Simulation summary

- rhombohedral Mg2AlNbO6 (R3), temperature: 300: r²SCAN lattice thermal conductivity along c at 300 K by the Boltzmann equation in r2SCAN 7.47 W/(m K)
- Li6Hf2Zr5TiNi8In6Pb2 (Cm), temperature: 300: r²SCAN lattice thermal conductivity along c at 300 K by the Boltzmann equation in r2SCAN 3.59 W/(m K)